Simulation summary

With PBEsol, we obtain for monoclinic ordered Hf0.875Zr0.125C in C2/m (at 5 GPa) a calculated band gap of 0.00 eV. With PET-OMat-S (machine-learned potential), we obtain for monoclinic Ti5HfN6 in P2/m a volume of 10.0 Å³ per atom. With SevenNet-l3i5 (machine-learned potential), we obtain for ZrSi3O8 in Cm a volume of 10.7 Å³ per atom. With rigid-ion Morse (force field), we obtain for tetragonal SiO2 in I41/amd (remark: doubtful: it relaxed to a cell whose proportions differ from the given one's by over 8%) an energy relative to the P3221 structure of 271.7 meV/atom. Calculations on tetragonal NiCo2Fe3 in P4/mmm with PBEsol yield a magnetic moment of 2.09 μB per atom. With r²SCAN, we obtain for monoclinic Cu2Na2TeO6 in C2/m a magnetic moment of 0.00 μB per atom. Calculations on tetragonal Nb3HfS8 in P4/mmm (at 5 GPa) with PBE (remark: doubtful) yield a density of states within about 0.4 eV of the Fermi level of 0.961 states/eV per atom. With HSE06@PBE, we obtain for monoclinic ordered Na0.5Li0.5GeTaO5 in C2 (at 4 GPa) a calculated smallest direct gap of 5.411 eV. Calculations on AgSb in Cmcm with LDA yield a volume of 21.3 Å³ per atom. Calculations on trigonal CrLiAsBr in P3m1 (at the lattice parameters of LiCrAsI) with PBE (remark: without LO-TO splitting) yield a highest zone-center phonon of 282 cm⁻¹. Calculations on V2MnCoBi2 in R3m with PBE+U yield a volume of 17.8 Å³ per atom. Calculations on trigonal ordered Zr0.5Ti0.5SSe in P3m1 (biaxial ε∥ = -4.5%, (0001) plane) with r2SCAN+rVV10 yield a volume of 21.0 Å³ per atom. Calculations on monoclinic Nb2Zr4CN5 in Pm (biaxial ε∥ = +2%, (100) plane) with PBEsol yield a density of states within about 0.4 eV of the Fermi level of 0.353 states/eV per atom, an energy relative to the unstrained cell of 14.20 meV/atom and a mean in-plane stress, positive in tension of 9.799 GPa. With WC, we obtain for tetragonal Cu4Ni3 in I4/mmm (at 16 GPa) a density of states within about 0.2 eV of the Fermi level of 0.843 states/eV per atom, a spin polarisation near the Fermi level of -37.39 % and a largest spin moment on one atom of 0.365 μB. Calculations on tetragonal VHfO4 in I-4m2 with PBE (remark: doubtful: it includes the strain energy of another functional's geometry) yield a formation energy of -2.89 eV per atom. Calculations on a freestanding sheet of NbSe2 (uniaxially strained in-plane by +2.4%, normal to a shortest lattice vector, remaining dimensions unchanged) with PBEsol yield a mean distance to the nearest neighbour of 2.590 Å, a height between the outermost atoms of 3.314 Å, a shortest distance from Nb to its first shell of neighbours of 2.590 Å and a longest distance from Nb to its first shell of neighbours of 2.605 Å. Calculations on monoclinic ordered In1.5Ga1.5N2As in Cm (+3% biaxial (001) strain at constant perpendicular cell length) with PBEsol yield a mean distance to the nearest neighbour of 2.099 Å, a shortest distance from Ga to its first shell of neighbours of 1.957 Å and a longest distance from Ga to its first shell of neighbours of 2.783 Å. With PBEsol, we obtain for orthorhombic ordered Sn0.25Ge0.25Si0.5O2 in Imm2 (biaxial ε∥ = -2%, (010) plane) an electron effective mass of 0.34 electron masses. Calculations on gray antimony (Sb) with PBEsol yield a lowest optical phonon at the zone centre (negative if imaginary) of 88.42 cm⁻¹. With PBEsol, we obtain for Sn6SiO8 in P63mc (remark: doubtful) a hole mass (harmonic mean over directions) of 1.383 m_e. Calculations on tetragonal Zn6WTi in P4/mmm with PBE yield a density of states within about 0.2 eV of the Fermi level of 0.345 states/eV per atom. Calculations on monoclinic SnAlCu3Ag3 in Pm with PBE yield a calculated band gap of 0.00 eV. Calculations on BiLuO3 in P3m1 with PBE+D3 yield an elastic Debye temperature of 222.7 K. Calculations on a freestanding sheet of CdPbBr4 (isotropic in-plane strain of +1%) with PBEsol yield a mean distance to the nearest neighbour of 2.822 Å, a height between the outermost atoms of 3.243 Å, a shortest distance from Br to its first shell of neighbours of 2.770 Å and a longest distance from Br to its first shell of neighbours of 3.026 Å. Calculations on tetragonal Zn2MgNi in P4/mmm with PBE (remark: without LO-TO splitting) yield a highest zone-center phonon of 239 cm⁻¹. With revPBE, we obtain for a sheet of Al2SeS (+3% biaxial strain in its plane) (remark: doubtful) an electron affinity of 3.90 eV. With MACE-MPA-0+D3(BJ) (machine-learned potential), we obtain for hexagonal AlBN2 in P-6m2 (at 1 GPa) (remark: without LO-TO splitting) a highest zone-center phonon of 1252 cm⁻¹. Calculations on antifluorite Be2Si (biaxial ε∥ = -0.5%, (001) plane) with SevenNet-l3i5 (machine-learned potential) yield a volume of 12.3 Å³ per atom. Calculations on 2H-CuScO2 in P63/mmc (+2.4% biaxial (10-10) strain at constant perpendicular cell length) with rigid-ion Morse (force field) (remark: without LO-TO splitting) yield a highest zone-center phonon of 748 cm⁻¹. Calculations on trigonal Mn3CdTe4 in P-3m1 (at 3 GPa) with PBE (remark: doubtful) yield a density of states within about 0.2 eV of the Fermi level of 0.288 states/eV per atom and a spin polarisation near the Fermi level of 10.78 %. Calculations on BaCaHf2O6 in P4/mmm with r²SCAN (remark: doubtful) yield a hole mass (harmonic mean over directions) of 1.221 m_e. Calculations on rhombohedral CdK4P2 in R-3m ([11-20] axis strained uniaxially by +1.6%) with PBEsol yield an energy relative to the unstrained cell of 0.707 meV/atom and a uniaxial stress, positive in tension of 0.403 GPa.